{"compound": "clean Ru(0001) surface", "system": "surface Ru atom (bonded to 9 Ru, and to O of the adsorbate; level with the adsorbate-free surface's top heavy atom) beside reacted MeCHO (split into C2H3O (on Ru) and H (on Ru)), coverage 0.99 × 10¹⁴ cm⁻²", "method": "r²SCAN+rVV10", "remark": "other products may be lower", "minimum Ru–Ru bond length [Å]": 2.59, "maximum Ru–Ru bond length [Å]": 2.76, "Ru(surface)-O(adsorbate) bond distance [Å]": 2.12}